r2SCAN+D4 gives Cd₄S₄SeZn(112̄0) (R3m) (8.2 Å thick film) a VBM depth below vacuum of 6.20 eV.
r2SCAN predicts that As_Sb in Au₄Ga₃La₂Sb (P4̄m2) (1 of 4 replaced) has a substitutional energy of -0.03 eV.
r2SCAN gives CeN₂Sr (R3̄m) a heat of formation of -1.40 eV/atom.
r2SCAN gives Zn_Pt in Hf₂PtV₃ (R3̄m) (1 of 4 replaced) a substitutional energy of 2.52 eV.
HSE06 gives As_Te (5-fold site) in Na₂PtTe₂ (Cmc2₁) (1 of 12 replaced) (remark: doubtful: it includes the strain energy of another functional's geometry) a substitutional energy of 1.24 eV.
r2SCAN gives Nb_Ti (next to 8 Al and 4 Ti) in Al₂InTi₃ (P4/mmm) (1 of 12 replaced) a unit-cell parameter a of 2.881 Å, a lattice constant c of 12.32 Å, a mean dopant–neighbour distance over the 12 closest atoms of 2.856 Å and a relative change in mean atomic volume of 0.217 %.
HISS predicts that Au₂Mg₃Zr(110) (Pmc2₁) (12.1 Å thick film) has an electronic density of states near the Fermi level (within about 0.2 eV) of 0.419 states/eV per atom.
MGGAC gives Cl₆CsSnY(112̄0) (P312) (3.6 Å thick film) an E_vac − E_CBM of 3.22 eV.
r2SCAN gives neutral Ni_Al (next to 6 Al, 4 Cu and 4 Ni) in Al₄CoCuNi₂ (P4mm) (32 atoms per supercell) an average outward displacement of the defect's nearest neighbors of -0.012 Å and a maximum host-atom displacement of 0.087 Å.
r2SCAN+SOC predicts that AgInTiZn(110) (P4mm) (8.4 Å thick film) has a vacuum work function of 4.27 eV.
HSE06 predicts that Y_Mo in tetragonal MoO₄Sr (x_Y = 12.5%) has a calculated width of the largest electronic gap close to EF of 2.587 eV, a calculated highest occupied to lowest unoccupied eigenvalue gap of 1.018 eV, a total spin magnetic moment of the cell of 3 μ_B and a largest on-site spin moment of 0.673 μ_B.
r2SCAN gives neutral Va_Ag in AgGa₂Rh₂ (P4/mbm) (30 atoms per supercell) an electronic density of states near the Fermi level (within about 0.4 eV) of 0.354 states/eV per atom.
r2SCAN predicts that Ni₃Ru₄(001) (C2/m) (22.8 Å thick film) has an average distance from each atom to its closest neighbor of 2.532 Å, a slab thickness between the outermost nuclei of 21.63 Å and a shortest interatomic distance of 2.504 Å.
HSE06 predicts that Mn₂S₄Ti(110) (C2/m) (9.4 Å thick film) has a total magnetic moment per atom of 1.33 μB/atom.
TM gives LiCuAg2ZrSe4 (P-42m) a heat of formation of -0.65 eV/atom.
r2SCAN gives BiLaO₄ (C2/c) a V/N of 14.9 Å³ per atom.
r2SCAN gives Co_Al in AlO₄W (C2/m) (1 of 8 replaced) (remark: doubtful: the cells may differ in a second way, such as a distortion that only some of them made, so their differences needn't come from the stated change) a unit-cell parameter a of 9.149 Å, a lattice parameter b of 5.695 Å, a lattice constant c of 4.575 Å, a mean dopant–neighbour distance over the 6 closest atoms of 1.883 Å and a relative change in mean atomic volume of 0.258 %.
PBEsol predicts that C₃Hf₂Ta₂ (C2/m) has a V/N of 13.0 Å³ per atom.
HSE06 gives neutral Va_Al (site 3 of 4) in Al₅Fe (P2₁/m) (36-atom host supercell, Fe-rich regime) (remark: doubtful: it includes the strain energy of another functional's geometry) a defect formation enthalpy ΔHf of 1.41 eV.
PBEsol gives Fe_Nb in InNb₃ (Pm3̄n) (1 of 24 replaced) a substitutional energy of 0.52 eV.
r2SCAN gives C₃FeLa₃(110) (Cmcm) (13.4 Å thick film) an electronic density of states near the Fermi level (within about 0.2 eV) of 0.395 states/eV per atom, a spin polarisation in the vicinity of the Fermi level of 10.52 % and a largest on-site spin moment of 1.516 μ_B.
HSE06 predicts that Si_Al (site 2 of 5) in Al₅Ga₃N₇P (P3m1) (1 of 15 replaced) has a calculated highest occupied to lowest unoccupied eigenvalue gap of 0.000 eV.
PBEsol gives Pb substituting for Mg in MgRh2 (Fd-3m) (6.25% Pb) an electronic density of states near the Fermi level (within about 0.4 eV) of 1.057 states/eV per atom.
optB88-vdW gives Ge_P in Ag₂CuPSe₄ (I4̄) (1 of 5 replaced) (remark: doubtful: it includes the strain energy of another functional's geometry) a substitutional energy of -0.63 eV.
PBEsol gives AsN₃Pt₂ (P2₁) a mean nearest-neighbor distance dNN(N) of 1.502 Å and a mean nearest-neighbor distance dNN(As) of 1.834 Å.
HSE06 predicts that S_O (next to 1 Lu and 2 Ta) in LuO₄Ta (C2/m) (1 of 24 replaced) has a calculated width of the largest electronic gap close to EF of 4.348 eV and a calculated highest occupied to lowest unoccupied eigenvalue gap of 4.348 eV.
r2SCAN predicts that CuInSn (P4/nmm) has an electronic density of states near the Fermi level (within about 0.4 eV) of 0.356 states/eV per atom.
HSE06 gives the (001) surface of WIr8 (I4/mmm) (7.7 Å film) (remark: doubtful: it includes the strain energy of another functional's geometry) a surface formation energy of 3.69 J/m2.
HSE06 predicts that Ag₃Ga₄InS₈ (P4/m) (remark: doubtful: it includes the strain energy of another functional's geometry) has a heat of formation of -0.54 eV/atom.
PBEsol+DMFT gives FeGa₂Mn (P4/mmm) a largest long-lived d-shell local moment in the paramagnetic state of 2.894 μ_B and a max. d-shell μ_inst of 3.207 μ_B.
r2SCAN gives neutral Br_Sn in Br₆MnNa₂Sn (R3) (40-atom cell, μi = μi(pure element)) (remark: doubtful) a defect formation enthalpy ΔHf of 3.20 eV.
r2SCAN+D3(BJ) predicts that neutral In_Se (next to 3 In) in GaInSSe (R3m) (32 atoms per supercell) has an average outward displacement of the defect's nearest neighbors of -0.095 Å and a maximum host-atom displacement of 0.202 Å.